DFT results

Ga-Zn-O in the amorphous phase (Ga:Zn at. ratio 1:5), Zn atom (bonded to 4 O; 3.07 Å from the defect) at an O vacancy holding one H (charge -1; as H on metal; the missing O was bonded to 4 Zn; nearest metals Zn at 1.6 Å, Zn at 1.8 Å, Zn at 2.1 Å, Zn at 2.3 Å and Zn at 3.1 Å)
functional: LAK on r2SCAN geometries
remark: such values missed their lab check; a learned potential made the glass; it may ionize in a larger cell; metals trap two of the electrons, and in HSE06 such forms are almost never as stable as charge +1
electric quadrupole interaction constant C_Q(⁶⁷Zn): 29.7 MHz

amorphous Ga-Zn oxide (Ga:Zn = 1:2), Zn atom (bonded to 4 O; 3.30 Å from the defect) at an O vacancy holding one H (charge -1; as H on metal; the missing O was bonded to 4 Zn; nearest metals Zn at 1.7 Å, Zn at 2.0 Å, Zn at 2.3 Å, Zn at 2.7 Å and Zn at 3.3 Å)
functional: HSE06 on r2SCAN geometries
remark: such values missed their lab check; a learned potential made the glass; it may ionize in a larger cell; metals trap two of the electrons, and in HSE06 such forms are almost never as stable as charge +1; includes a lasting rearrangement of the glass
electric quadrupole interaction constant C_Q(⁶⁷Zn): 27.0 MHz

amorphous In-Zn oxide (In:Zn = 1:2), Zn atom (bonded to 4 O at 1.92 to 2.04 Å) (the lower in coupling of 2 such), defect-free, quenched sample 7
functional: DFT (r2SCAN)
remark: such values missed their lab check; a learned potential made the glass
electric quadrupole interaction constant C_Q(⁶⁷Zn): 9.4 MHz
asymmetry parameter of the nuclear quadrupole interaction: 0.75

amorphous In-Ga-Zn oxide (In:Ga:Zn = 1:3:2), Zn atom (bonded to 4 O; 3.81 Å from the defect) (the higher in coupling of 2 such) at an O vacancy (charge 0; the missing O was bonded to 2 Ga and 1 Zn; nearest metals Ga at 1.5 Å, Ga at 1.6 Å, Zn at 1.9 Å, Ga at 3.5 Å and Zn at 3.5 Å)
functional: HSE06 on r2SCAN geometries
remark: such values missed their lab check; a learned potential made the glass
electric quadrupole interaction constant C_Q(⁶⁷Zn): 22.6 MHz

In-Zn-O in the amorphous phase (In:Zn at. ratio 1:3), Zn atom (bonded to 4 O; 2.80 Å from the defect) at an O vacancy holding one H (charge -1; as H on metal; the missing O was bonded to 2 In and 2 Zn; nearest metals Zn at 2.1 Å, In at 2.2 Å, In at 2.3 Å, Zn at 2.8 Å and Zn at 3.0 Å)
functional: HSE06 on r2SCAN geometries
remark: such values missed their lab check; a learned potential made the glass; it may ionize in a larger cell; metals trap two of the electrons, and in HSE06 such forms are almost never as stable as charge +1
electric quadrupole interaction constant C_Q(⁶⁷Zn): -25.5 MHz

amorphous Ga-Zn oxide (Ga:Zn = 2:1), Zn atom (bonded to 4 O; 3.37 Å from the defect) at an O vacancy holding one H (charge -1; as H on metal; the missing O was bonded to 2 Ga and 1 Zn; nearest metals Ga at 1.6 Å, Zn at 1.8 Å, Ga at 3.1 Å, Zn at 3.4 Å and Ga at 3.5 Å)
functional: LAK on r2SCAN geometries
remark: such values missed their lab check; a learned potential made the glass; metals trap two of the electrons
electric quadrupole interaction constant C_Q(⁶⁷Zn): 30.6 MHz

In-Zn-O in the amorphous phase (In:Zn at. ratio 2:1), Zn atom (bonded to 4 O; 3.71 Å from the defect) at an O vacancy (charge +2; the missing O was bonded to 3 In and 1 Zn; nearest metals In at 2.3 Å, Zn at 2.4 Å, In at 2.7 Å, In at 2.8 Å and In at 3.0 Å)
functional: DFT (r2SCAN)
remark: such values missed their lab check; a learned potential made the glass; includes a lasting rearrangement of the glass
electric quadrupole interaction constant C_Q(⁶⁷Zn): 20.6 MHz
asymmetry parameter of the nuclear quadrupole interaction: 0.45

amorphous mixed oxide of indium, gallium and zinc in the atomic proportions 2:1:3, Zn atom (bonded to 4 O; 3.12 Å from the defect) at interstitial H (charge +1; as a hydroxyl; nearest metals In at 2.7 Å, In at 2.8 Å, Zn at 2.8 Å, Zn at 2.8 Å and Ga at 3.1 Å)
functional: HSE06 on r2SCAN geometries
remark: such values missed their lab check; a learned potential made the glass; includes a lasting rearrangement of the glass; the sign means little, as η is near 1
electric quadrupole interaction constant C_Q(⁶⁷Zn): -22.8 MHz

amorphous mixed oxide of indium, gallium and zinc in the atomic proportions 1:4:1, Zn atom (neighbours O at 1.88, 1.93, 2.07 and 2.08 Å; nearest metal Ga at 2.85 Å; 2.22 Å from the defect) at an O vacancy (charge +2; the missing O was bonded to 1 In, 2 Ga and 1 Zn; nearest metals Ga at 1.9 Å, Zn at 2.2 Å, In at 2.3 Å, Ga at 2.4 Å and Ga at 3.5 Å)
functional: DFT (r2SCAN)
remark: such values missed their lab check; a learned potential made the glass; includes a lasting rearrangement of the glass
electric quadrupole interaction constant C_Q(⁶⁷Zn): 37.1 MHz
asymmetry parameter of the nuclear quadrupole interaction: 0.49

amorphous mixed oxide of indium, gallium and zinc in the atomic proportions 1:1:4, Zn atom (bonded to 4 O; 3.98 Å from the defect) at an O vacancy (charge +2; the missing O was bonded to 4 Zn; nearest metals Zn at 1.9 Å, Zn at 2.0 Å, Zn at 2.2 Å, Zn at 2.5 Å and Zn at 3.4 Å)
functional: DFT (r2SCAN)
remark: such values missed their lab check; a learned potential made the glass; includes a lasting rearrangement of the glass
electric quadrupole interaction constant C_Q(⁶⁷Zn): 49.5 MHz
asymmetry parameter of the nuclear quadrupole interaction: 0.86

amorphous InGaZnO4 of low density (5.53 g/cm³), Zn atom (bonded to 5 O; 2.46 Å from the defect) at two interstitial H from a split H2 (charge 0; as one H on metal and a hydroxyl; the metals nearest to either H are Zn at 1.6 Å, Ga at 2.4 Å, Zn at 2.5 Å, Ga at 2.6 Å and Zn at 2.7 Å)
functional: LAK on r2SCAN geometries
remark: such values missed their lab check; a learned potential made the glass
electric quadrupole interaction constant C_Q(⁶⁷Zn): -16.5 MHz

amorphous mixed oxide of indium, gallium and zinc in the atomic proportions 2:1:2, Zn atom (bonded to 4 O; 2.36 Å from the defect) at two interstitial H from a split H2 (charge 0; as one H on metal and a hydroxyl; the metals nearest to either H are In at 1.9 Å, Zn at 2.4 Å, Zn at 2.4 Å, Zn at 2.5 Å and Zn at 2.5 Å)
functional: HSE06 on r2SCAN geometries
remark: such values missed their lab check; a learned potential made the glass
electric quadrupole interaction constant C_Q(⁶⁷Zn): -13.2 MHz

In-Zn-O in the amorphous phase (In:Zn at. ratio 1:5), Zn atom (bonded to 4 O; 3.79 Å from the defect) at interstitial H (charge +1; as a hydroxyl; nearest metals Zn at 2.3 Å, Zn at 2.4 Å, Zn at 2.8 Å, Zn at 2.8 Å and Zn at 2.8 Å)
functional: DFT (r2SCAN)
remark: such values missed their lab check; a learned potential made the glass
electric quadrupole interaction constant C_Q(⁶⁷Zn): -18.9 MHz
asymmetry parameter of the nuclear quadrupole interaction: 0.67

Ga-Zn-O in the amorphous phase (Ga:Zn at. ratio 1:1), Zn atom (neighbours O at 1.92, 1.94 and 2.08 Å; H at 1.59 Å; nearest metal Zn at 2.83 Å; 1.59 Å from the defect) at interstitial H (charge -1; as H on metal; nearest metals Zn at 1.6 Å, Zn at 1.8 Å, Ga at 3.1 Å, Ga at 3.1 Å and Zn at 3.3 Å)
functional: DFT (r2SCAN)
remark: such values missed their lab check; a learned potential made the glass; usually not the lowest form at this charge; the sign means little, as η is near 1
electric quadrupole interaction constant C_Q(⁶⁷Zn): 18.9 MHz
asymmetry parameter of the nuclear quadrupole interaction: 0.87

amorphous mixed oxide of indium, gallium and zinc in the atomic proportions 5:1:6, Zn atom (bonded to 4 O; 3.03 Å from the defect) at an O vacancy (charge +2; the missing O was bonded to 4 Zn; nearest metals Zn at 2.5 Å, Zn at 2.6 Å, Zn at 2.6 Å, Zn at 2.9 Å and Zn at 3.0 Å)
functional: HSE06 on r2SCAN geometries
remark: such values missed their lab check; a learned potential made the glass
electric quadrupole interaction constant C_Q(⁶⁷Zn): 31.3 MHz

amorphous mixed oxide of indium, gallium and zinc in the atomic proportions 3:1:2, Zn atom (bonded to 4 O; 4.00 Å from the defect) at an O vacancy (charge 0; the missing O was bonded to 2 In, 1 Ga and 1 Zn; nearest metals In at 1.7 Å, Ga at 1.8 Å, In at 2.7 Å, Zn at 2.7 Å and Ga at 3.6 Å)
functional: HSE06 on r2SCAN geometries
remark: such values missed their lab check; a learned potential made the glass
electric quadrupole interaction constant C_Q(⁶⁷Zn): -14.2 MHz